DFT results

PET-MAD-S 1.6 (machine-learned potential) run on AuGaTe2 [P3m1, #156] finished: volume = 30.9 Å³ per atom